DFT results

## SnPdSe2, thin (11-20)-oriented layer, about 8 Å thick (on the ordered crystal's own axes), with Ge for the outermost Sn
DFT (PBEsol) results
calculated energy band gap: 0.00 eV

## In8SeS7 (Pm), oxygen dopant on a sulfur site (site 4 of 7), 1 in 14
r2SCAN meta-GGA results
cell parameter a: 4.752 Å
lattice parameter b: 3.950 Å
c-axis length: 21.22 Å
mean distance between the dopant and its 3 nearest neighbours: 2.138 Å
volume change per atom: -1.294 %